DFT results

Formula & Space group & Method & Result \\
\hline
monoclinic GeNa$_{2}$S$_{3}$ & P2$_{1}$/c & r2SCAN+rVV10 & K$_{0}$ 23 GPa \\
3R-silver aluminate & - & r2SCAN+rVV10 & ρ 6.35 g/cm^3; decomposition energy (negative if stable) -59 meV per atom; cohesive energy 5.38 eV atom⁻¹ \\